Computed values

Formula	Symmetry	System	Theory	Remark	Formation enthalpy [eV]
Hf2S3Se	P3m1	neutral Se vacancy, 24-atom cell, from the pure elements	GGA-PBEsol	doubtful: it includes the strain energy of another functional's geometry	3.59
scandium tantalum ruthenium silicide ScTaRu₂Si₂	No. 31	neutral Ta antisite on the Ru site (site 1 of 2), 24-atom supercell, referenced to the pure elements	r²SCAN	doubtful: it includes the strain energy of another functional's geometry	1.72
Hf₄CN₃	No. 221	neutral C vacancy defect, 32-atom supercell, referenced to the pure elements	GGA-PBEsol	-	1.78
magnesium metasilicate (MgSiO₃)	No. 12	neutral O vacancy defect (next to 1 Mg and 2 Si), 30-atom supercell, referenced to the pure elements	MACE-MPA-0 (machine-learned potential)	-	7.50
In₄PAs₃	No. 160	neutral As vacancy defect (site 3 of 3), 32-atom supercell, referenced to the pure elements	r²SCAN	-	2.81
tetradymite-type Sb₂SeTe₂	-	neutral native Se interstitial, 35-atom supercell at +2% equibiaxial strain parallel to (0001), pure elements as reservoirs	PBE+D3(BJ)	doubtful	1.37
In₂GeSiO₇	No. 8	neutral O vacancy defect (site 2 of 5), 33-atom supercell, referenced to the pure elements	r²SCAN	-	3.65
InGa₃Te₂S₂	No. 156	neutral interstitial H, 32-atom supercell, referenced to the pure elements	PBE+D4	doubtful: it includes the strain energy of another functional's geometry	1.07
hafnium zirconium nitride Hf₅ZrN₆	No. 187	neutral Hf vacancy defect (site 3 of 3), 48-atom supercell, referenced to the pure elements	PET-OMat-S (machine-learned potential)	-	3.81
Y-Hf-Co-Hg compound Y₃Hf₃CoHg₂	No. 38	neutral Y antisite on the Hf site (next to 2 Co), 27-atom supercell, referenced to the pure elements	PET-OMat-S (machine-learned potential)	-	0.08
BiSbTe₃	No. 160	neutral Sb antisite on the Te site (next to 3 Bi), 35-atom supercell, referenced to the pure elements	r2SCAN+D4	doubtful: it includes the strain energy of another functional's geometry	0.80
Ge₄Si₃	No. 160	neutral Ge vacancy defect (site 1 of 8), germanium-rich, 42 atoms/cell	r²SCAN	doubtful: it includes the strain energy of another functional's geometry	3.07
TlGaSSe	No. 156	neutral Se vacancy defect (next to 3 Tl), 32-atom supercell, referenced to the pure elements	DFT-LDA	doubtful: it includes the strain energy of another functional's geometry	1.19
InGaAl2O6	R3	neutral Ga-on-Al antisite (site 2 of 2), 40-atom cell, from the pure elements	PW91	doubtful: it includes the strain energy of another functional's geometry	3.17
Hf-Au-Al compound Hf₂AuAl₃	No. 166	neutral Hf antisite on the Al site, 24-atom supercell, referenced to the pure elements	PET-OMAD-S (machine-learned potential)	-	1.28
W₄SSe₇	No. 156	neutral Se vacancy defect (site 2 of 7), 36-atom supercell, referenced to the pure elements	vdW-DF-C09	doubtful: it includes the strain energy of another functional's geometry	2.99
hafnium titanium nitride Hf₃Ti₂N₅	No. 166	neutral N vacancy defect (site 1 of 3), 40-atom supercell, referenced to the pure elements	PET-MAD-S 1.6 (machine-learned potential)	-	3.16
gallium aluminum nitride GaAlN₂	No. 156	neutral Ga vacancy defect (site 2 of 2), 32-atom supercell, referenced to the pure elements	GGA-PBE	-	6.89
CrMoCN	P-6m2	neutral N interstitial, 32-atom cell, from the pure elements	GGA-PBE	doubtful: it includes the strain energy of another functional's geometry	4.41
scandium indium nitride Sc₅InN₆	No. 164	neutral Sc vacancy defect (site 3 of 3), 48-atom supercell, referenced to the pure elements	GGA-PBEsol	doubtful	9.75
Li	Im-3m	neutral Li interstitial, 54-atom cell, from the pure elements	r²SCAN	doubtful: it includes the strain energy of another functional's geometry	0.68
TiGeO₄	No. 65	neutral O vacancy defect (next to 2 Ge and 1 Ti), 24-atom supercell, referenced to the pure elements	SevenNet-0 (machine-learned potential)	-	4.33
monoclinic zirconium dioxide	-	neutral interstitial H, zirconium-rich, 24 atoms/cell	r²SCAN	doubtful: it includes the strain energy of another functional's geometry	2.22
scandium indium gallium nitride Sc₂In₂GaN₅	No. 8	neutral native N interstitial, 30-atom supercell, referenced to the pure elements	r²SCAN	-	2.89
KZnLaH6	P3m1	neutral La vacancy, 54-atom cell, from the pure elements	PW91	doubtful: it includes the strain energy of another functional's geometry	6.06
lithium titanium sulfide LiTi₃S₆	No. 164	neutral Li vacancy defect, 40-atom supercell, referenced to the pure elements	PBE+D3(BJ)	-	2.05
GeSi₂C₂Sn	No. 156	neutral Si antisite on the Ge site (site 2 of 2), 36-atom supercell, referenced to the pure elements	r²SCAN	-	-0.25
tantalum niobium nitride TaNbN₂	No. 51	neutral N vacancy defect (next to 4 Nb and 2 Ta), 32-atom supercell, referenced to the pure elements	GGA-PBEsol	-	3.09
Sn2S3Se	P3m1	neutral Se vacancy, 24-atom cell, from the pure elements	PBE+D3(BJ)	-	1.42
Mg₄SnSi₃N₈	No. 81	neutral N vacancy defect (next to 1 Si), 32-atom supercell, referenced to the pure elements	MACE-MPA-0 (machine-learned potential)	-	2.57
GaB₄P₅	No. 8	neutral P antisite on the B site (site 4 of 4), 30-atom supercell, referenced to the pure elements	GGA-PBE	doubtful: it includes the strain energy of another functional's geometry	3.17
Si₂CGe	No. 156	neutral Si antisite on the C site, 36-atom supercell, referenced to the pure elements	r2SCAN+rVV10	doubtful: it includes the strain energy of another functional's geometry	-0.87